Calculated properties

[GGA-PBE] Cl3INa4 (Cmcm): net magnetic moment μ = 0.00 μB/atom
[r²SCAN] Sr4As4O5Se5 (C2): net magnetic moment μ = 0.00 μB/atom
[GGA-PBE] GeTeZr (P4/nmm): net magnetic moment μ = 0.00 μB/atom
[r²SCAN] CoGaN2 (I-42d): net magnetic moment μ = 0.00 μB/atom
[r²SCAN] AlFeO8Sr4 (P4/mmm): net magnetic moment μ = 0.30 μB/atom
[r2SCAN+rVV10] AlBeInTe4 (I-4): net magnetic moment μ = 0.00 μB/atom
[GGA-PBEsol] Cu5KS4 (P-4m2): net magnetic moment μ = 0.00 μB/atom
[GGA-PBE] F6ZnZr (P-31c): net magnetic moment μ = 0.00 μB/atom
[r2SCAN+rVV10] Se4TaTl3 (I-43m): net magnetic moment μ = 0.00 μB/atom
[optB86b-vdW] HoNa2O4Sc (R-3m) (remark: 4f moments left out): net magnetic moment μ = 0.00 μB/atom
[r2SCAN+rVV10] As4Te3 (R-3m): net magnetic moment μ = 0.00 μB/atom
[r2SCAN+rVV10] AgCuF4K (I-4m2): net magnetic moment μ = 0.00 μB/atom
[r²SCAN] Be2C2Th (P-3m1): net magnetic moment μ = 0.00 μB/atom
[r²SCAN] MgZr4Nb5 (P4/mmm): net magnetic moment μ = 0.00 μB/atom
[r²SCAN] CrVTe4 (P2/m): net magnetic moment μ = 0.84 μB/atom
[r2SCAN+rVV10] Fe2RuCl6 (C2/m): net magnetic moment μ = 0.00 μB/atom
[r2SCAN+rVV10] KBiFe2O5 (Cmc21): net magnetic moment μ = 0.00 μB/atom
[r²SCAN] AgCl2Cs (I-4m2): net magnetic moment μ = 0.00 μB/atom
[GGA-PBE] CuErGe (P6_3mc) (remark: 4f moments left out): net magnetic moment μ = 0.00 μB/atom
[r²SCAN] TaWC2 (P63mc): net magnetic moment μ = 0.00 μB/atom
[r²SCAN] BiLi11O8 (C2/c): net magnetic moment μ = 0.00 μB/atom
[r²SCAN] TaFe3 (P-4m2): net magnetic moment μ = 1.65 μB/atom
[r2SCAN+rVV10] Cs3AuPb4 (Pmmn): net magnetic moment μ = 0.00 μB/atom
[r2SCAN+D4] Br2S (P3_1): net magnetic moment μ = 0.00 μB/atom
[r2SCANh] Ac2N3O4Y (Cmmm): net magnetic moment μ = 0.00 μB/atom
[r2SCAN+rVV10] Cs2ZnCo2Se4 (P42/nnm): net magnetic moment μ = 0.00 μB/atom
[r²SCAN] ceria (CeO2) (Fm-3m): net magnetic moment μ = 0.00 μB/atom
[r2SCAN+U] FeGd3O6 (Cmc2_1) (remark: the magnetic order is undecided): net magnetic moment μ = 0.20 μB/atom
[r2SCAN+rVV10] Be3H7Rb (P1): net magnetic moment μ = 0.00 μB/atom
[r²SCAN] monoclinic FeLi2O8S2 (remark: the magnetic order is undecided): net magnetic moment μ = 0.00 μB/atom
[r2SCAN+rVV10] GdPdZnGa3 (Cmcm): net magnetic moment μ = 0.00 μB/atom
[GGA-PBE] GaRbTe2 (I4/mcm): net magnetic moment μ = 0.00 μB/atom